Simulation summary

- amorphous InGaZnO4 of low density (5.24 g/cm³), Ga atom (bonded to 4 O; 2.79 Å from the defect) at interstitial H (charge +1; as a hydroxyl; nearest metals Ga at 2.3 Å, Zn at 2.5 Å, In at 2.6 Å, Ga at 2.8 Å and Zn at 3.4 Å): r²SCAN (remark: not checked against measurements; a learned potential made the glass; includes a lasting rearrangement of the glass; without the cell's charged background, about 0.2 eV higher per unit of positive charge; with the core hole its sign may differ) initial-state chemical shift of the Ga 1s binding energy from its mean in the defect-free film 0.07 eV, ΔE_B(Ga 1s, initial state) with respect to the same site in the defect-free cell 0.31 eV
- SiOCH model surface of methylated a-SiO2 (2.8 Si-CH3/nm², 1.4 OH/nm²), reaction Ru(chd)(CO)3 → Ru(chd)(CO)2* + CO (Ru(chd)(CO)3 = tricarbonyl(1,3-cyclohexadiene)ruthenium) at a full inhibitor layer of (dimethylamino)trimethylsilane (bound by SiMe3(NMe2) + H* → SiC3H9* + C2H7N; 0.7 per nm²), 1.45 nm² supercell, gas pressure 10 Pa: transition-state theory on ωB97M-V//r2SCAN+rVV10 (remark: not checked against measurements; a product has no bond to the surface, and might desorb; one patch of a glass that a learned potential made; the slab may have a lower form; with estimated vibrations) log10 of the net rate per site in s⁻¹ at 150 °C, ignoring competing reactions -11.4, log10 of the net rate per site in s⁻¹ at 250 °C, ignoring competing reactions -9.5, log10 of the net rate per site in s⁻¹ at 350 °C, ignoring competing reactions -8.2